{"formula": "monoclinic ZrO2, space group P21/c, with Ti substituted on 6.25% of the cation sublattice", "case": "+3% biaxial strain relative to the polar phase's (111) plane, lowest-energy orientation for this phase, one Zr30Ti2O64 SQS cell", "xc": "HSE06 on r2SCAN+rVV10 geometries", "remark": "not checked against measurements; the polar phase is strongly distorted", "energy relative to the polar Pca21 film [meV per formula unit]": -33.3}
{"formula": "HfO2, tetragonal, S.G. P42/nmc", "case": "film constrained in plane to the (101) net of the polar phase, biaxially strained by +1%, in its own energetically favored orientation", "xc": "LDA", "remark": "the same calculation in r2SCAN+rVV10 missed its lab check", "energy relative to the polar Pca21 film [meV per formula unit]": 65.1}
{"formula": "antipolar Pbca-Hf0.5Zr0.5O2 with 3.12% of the host cations replaced by calcium and 1.56% of the oxygen sites left vacant to compensate", "case": "-2% biaxial strain relative to the polar phase's (001) plane, lowest-energy orientation for this phase, one Zr16Hf15CaO63 SQS cell", "xc": "PBEsol", "remark": "not checked against measurements", "energy relative to the polar Pca21 film [meV per formula unit]": -41.9}
{"formula": "antipolar Pbca-HfO2 with 6.25% of the host cations replaced by cerium", "case": "-3% biaxial strain relative to the polar phase's (001) plane, lowest-energy orientation for this phase, one Hf30Ce2O64 SQS cell", "xc": "r2SCAN", "remark": "not checked against measurements", "energy relative to the polar Pca21 film [meV per formula unit]": -83.7}
{"formula": "monoclinic Hf0.5Zr0.5O2, space group P21/c, with Ti substituted on 6.25% of the cation sublattice", "case": "+2% biaxial strain relative to the polar phase's (001) plane, lowest-energy orientation for this phase, one Hf15Zr15Ti2O64 SQS cell", "xc": "LDA", "remark": "not checked against measurements", "energy relative to the polar Pca21 film [meV per formula unit]": -77.8}
{"formula": "HfO2 (polar orthorhombic Pca2₁) doped with Ca on 3.12% of the cation sublattice and charge-balanced by vacancies on 1.56% of O sites", "case": "-3% biaxial strain relative to the polar phase's (111) plane, lowest-energy orientation for this phase, one Hf31CaO63 SQS cell", "xc": "r2SCAN+rVV10", "remark": "not checked against measurements", "energy relative to the polar Pca21 film [meV per formula unit]": -0.5}
{"formula": "HfO2 (Pca2₁) doped with Si at 6.25% of the cation sublattice", "case": "+2% biaxial strain relative to the polar phase's (111) plane, lowest-energy orientation for this phase, one Hf30Si2O64 SQS cell", "xc": "PBEsol", "remark": "not checked against measurements; the polar phase is strongly distorted; the best-oriented polar phase is strongly distorted", "energy relative to the polar Pca21 film [meV per formula unit]": 0.0}
{"formula": "polar orthorhombic (Pca21) HfO2 with Al on 6.25% of the cation sites and compensating vacancies on 1.56% of the O sites", "case": "clamped to the polar phase's (001) plane at -1% biaxial strain, in its own lowest orientation, one quasi-random Hf30Al2O63 cell", "xc": "PBEsol", "remark": "not checked against measurements", "energy relative to the polar Pca21 film [meV per formula unit]": 0.0}
{"formula": "germanium-doped tetragonal-phase ZrO2 (P42/nmc), doping level 6.25% of cation sites", "case": "-1% biaxial strain relative to the polar phase's (001) plane, lowest-energy orientation for this phase, one Zr30Ge2O64 SQS cell", "xc": "HSE06 on r2SCAN+rVV10 geometries", "remark": "the same calculation in r2SCAN+rVV10 missed its lab check", "energy relative to the polar Pca21 film [meV per formula unit]": -12.6}
{"formula": "monoclinic Hf0.5Zr0.5O2, space group P21/c, with Ge substituted on 6.25% of the cation sublattice", "case": "+2% biaxial strain relative to the polar phase's (001) plane, lowest-energy orientation for this phase, one Hf15Zr15Ge2O64 SQS cell", "xc": "HSE06 on r2SCAN+rVV10 geometries", "remark": "not checked against measurements", "energy relative to the polar Pca21 film [meV per formula unit]": -81.8}
{"formula": "P42/nmc-phase ZrO2 whose cation sites are 6.25% Gd and whose O sites are 1.56% vacant, the vacancies compensating the dopant", "case": "-1% biaxial strain relative to the polar phase's (001) plane, lowest-energy orientation for this phase, one Zr30Gd2O63 SQS cell", "xc": "LDA", "remark": "the same calculation in r2SCAN+rVV10 missed its lab check", "energy relative to the polar Pca21 film [meV per formula unit]": -22.2}
{"formula": "P42/nmc-phase Hf0.5Zr0.5O2 whose cation sites are 6.25% Sc and whose O sites are 1.56% vacant, the vacancies compensating the dopant", "case": "-2% biaxial strain relative to the polar phase's (111) plane, lowest-energy orientation for this phase, one Hf15Zr15Sc2O63 SQS cell", "xc": "LDA", "remark": "the same calculation in r2SCAN+rVV10 missed its lab check; the tetragonal cell is distorted, and is tetragonal only on average", "energy relative to the polar Pca21 film [meV per formula unit]": 0.5}
{"formula": "ZrO2 (Pca2₁) doped with Ce at 6.25% of the cation sublattice", "case": "-2% biaxial strain relative to the polar phase's (001) plane, lowest-energy orientation for this phase, one Zr30Ce2O64 SQS cell", "xc": "r2SCAN+rVV10", "remark": "not checked against measurements", "energy relative to the polar Pca21 film [meV per formula unit]": -23.8}
{"formula": "tetragonal (P42/nmc) ZrO2 with Mg on 3.12% of the cation sites and compensating vacancies on 1.56% of the O sites", "case": "clamped to the polar phase's (001) plane at -3% biaxial strain, in its own lowest orientation, one quasi-random Zr31MgO63 cell", "xc": "LDA", "remark": "the same calculation in r2SCAN+rVV10 missed its lab check", "energy relative to the polar Pca21 film [meV per formula unit]": -40.0}
{"formula": "monoclinic (P21/c) Hf0.5Zr0.5O2 with Mg on 3.12% of the cation sites and compensating vacancies on 1.56% of the O sites", "case": "clamped to the polar phase's (001) plane at -2% biaxial strain, in its own lowest orientation, one quasi-random Zr16Hf15MgO63 cell", "xc": "PBEsol", "remark": "not checked against measurements", "energy relative to the polar Pca21 film [meV per formula unit]": -41.8}
{"formula": "antipolar Pbca phase of Hf0.5Zr0.5O2", "case": "-3% biaxial strain relative to the polar phase's (111) plane, lowest-energy orientation for this phase, one Hf16Zr16O64 SQS cell", "xc": "HSE06 on r2SCAN+rVV10 geometries", "remark": "not checked against measurements", "energy relative to the polar Pca21 film [meV per formula unit]": -20.9}